Simulation summary

Calculations on LaCo4B4 in P4_2/n, no. 86 with MS-PBEl yield an average DOS within approximately ±0.4 eV of the Fermi level of 0.516 states/eV per atom. With HISS, we obtain for the (001) surface plane of ferrous pseudobrookite (FeTi2O5) (15.0 Å thin film) a CBM depth below vacuum of 2.76 eV. Calculations on the (100) surface plane of LiSrBi in P4/nmm, no. 129 (9.6 Å thin film) with MVS yield a CBM depth below vacuum of 2.20 eV. Calculations on the (110) surface of YRhSb in F-43m (9.1 Å film) with DFT-PBEsol yield a work function φ of 3.55 eV. Calculations on an In_Nb center in δ′-NbN in P6_3/mmc, no. 194 (site fraction 1/18) with DFT-PBEsol yield a ΔE_sub of 4.88 eV. Calculations on a Rh_Ti⁰ center in Ti3Rh2In3 in P-62m, no. 189 (supercell size: 24 atoms, reference: pure elements) with DFT-r2SCAN yield a formation enthalpy of 1.07 eV. With DFT-PBEsol, we obtain for a neutral N vacancy (site 2 of 4) in V3Mo5N8 in P2/m (32-atom cell) an average DOS within approximately ±0.4 eV of the Fermi level of 0.406 states/eV per atom. Calculations on a sheet of HfZrPtSe6 in Cm (1 layer) with rVV10 yield a calculated min. direct gap of 0.709 eV. With HSE12s, we obtain for the (100) surface plane of ScZr2Ni2 in P4/mbm, no. 127 (7.3 Å thin film) a calculated electronic band gap of 0.00 eV. Calculations on a neutral W-on-Ta antisite (site 2 of 2) in Ta2NbWS8 in Pmm2 (24-atom cell) with rVV10 yield an average DOS within approximately ±0.4 eV of the Fermi level of 0.544 states/eV per atom. With HISS, we obtain for Ge substituting for S (2-fold site) in stibnite Sb2S3 in Pnma (1 in 24) a calculated largest energy gap near the Fermi level of 1.485 eV and a calculated electronic gap between occupied and empty levels of 1.485 eV. In experiments on undoped Sb2S3 (antimonite, Pnma), the band gap is 1.7 eV. With DFT-HSE06, we obtain for the (11-20) surface plane of RuRh3Co2 in P3m1, no. 156 (5.3 Å thin film) a work function φ of 4.31 eV. Calculations on Cu substituting for Zn in Zn3N2 in Ia-3 (1 in 24) with DFT-PBEsol yield a ΔE_sub of 1.52 eV. With r²SCAN+D3(BJ), we obtain for Zr2Pt4S6AsSe5 in Cm, no. 8 (far configuration) a shortest As–As distance of 7.824 angstrom. With PET-OMat-S (machine-learned potential), we obtain for the (110) surface of LaIr2Al3 in Cmcm (6.2 Å film) a surface energy of 1.33 J/m^2. Calculations on the (110) surface plane of Rh3PtAl4 in P4/mmm, no. 123 (8.3 Å thin film) with r²SCAN+SOC yield an average DOS within approximately ±0.2 eV of the Fermi level of 0.395 states/eV per atom. Calculations on Ta8Rh2GaSn in P422, no. 89 with PET-OMAD-S (machine-learned potential) yield a cell volume per atom of 17.2 Å^3/atom. With PET-OMat-S (machine-learned potential), we obtain for the (11-20) surface plane of RbHS in R3m, no. 160 (10.3 Å thin film) a surface energy of 0.16 J/m^2. Calculations on a (100) film of MgBiS2Br (roughly 13 angstroms thick, using the ordered phase's crystallographic axes, outermost bismuth atoms replaced by lanthanum) with DFT-HSE06 yield a calculated electronic band gap of 2.18 eV. With DFT-PBEsol, we obtain for Pd2Au2AgCu2 in C2/m a Debye temperature derived from elastic moduli of 236.7 K. With DFT-r2SCAN, we obtain for an As_Sb center in AgSbO3 in C2/m, no. 12 (site fraction 1/6) a calculated largest energy gap near the Fermi level of 0.682 eV and a calculated electronic gap between occupied and empty levels of 0.682 eV. Experiment gives undoped AgSbO3 (phase not stated) a band gap of 2.3 eV. With DFT-HSE06, we obtain for the (0001) surface plane of MgSnP in R-3m, no. 166 (9.1 Å thin film) a CBM depth below vacuum of 2.67 eV. With DFT-PBEsol, we obtain for an O_i⁰ center in Ba2LaTaO6 in R-3, no. 148 (30 atoms per supercell) a calculated largest energy gap near the Fermi level of 3.470 eV and a calculated electronic gap between occupied and empty levels of 3.470 eV. With SevenNet-0 (machine-learned potential), we obtain for an In_Ge center (next to 3 Ir and 6 Mg) in MgIrGe in P-62m, no. 189 (site fraction 1/9) a ΔE_sub of 0.89 eV. With DFT (LDA), we obtain for a P_O center (next to 4 Sn) in a sheet of Sn3CuO4 (site fraction 1/16) a work function φ of 5.01 eV. Calculations on a Rb_i⁰ center in Rb2CN2 in C2/m, no. 12 (35 atoms per supercell) with DFT-HSE06 yield a calculated largest energy gap near the Fermi level of 2.727 eV, a calculated electronic gap between occupied and empty levels of 0.856 eV, a net spin magnetic moment per cell of 1 μ_B and a largest local spin magnetic moment μ_spin of 0.028 μ_B. With HSE03, we obtain for the (10-10) surface plane of Ba2NF in R-3m, no. 166 (3.4 Å thin film) (remark: doubtful: the gap is so narrow that the bands may be crossed or inverted) a calculated electronic band gap of 0.10 eV. With DFT-PBEsol, we obtain for Au12Ag3Al in P4/mmm, no. 123 an average DOS within approximately ±0.4 eV of the Fermi level of 0.300 states/eV per atom. With HISS, we obtain for Pb3Sn2SeTe4 in Imm2 a calculated min. direct gap of 0.644 eV. With DFT-r2SCAN, we obtain for a V_Ni⁰ center (5-fold site) in HfTiNi2Si8 in P1, no. 1 (36 atoms per supercell) an avg. 1NN radial relaxation around the defect (+ outward, − inward) of -0.119 angstrom and a maximum host-atom displacement of 0.165 angstrom. With MS-PBEl, we obtain for the (10-10) surface plane of Mg3Y3PtPd2 in P-62m, no. 189 (12.6 Å thin film) an average DOS within approximately ±0.2 eV of the Fermi level of 0.808 states/eV per atom. With vdW-DF, we obtain for a Pt_In⁰ center in V6PtIn in Pm-3, no. 200 (32 atoms per supercell) an average DOS within approximately ±0.4 eV of the Fermi level of 1.254 states/eV per atom.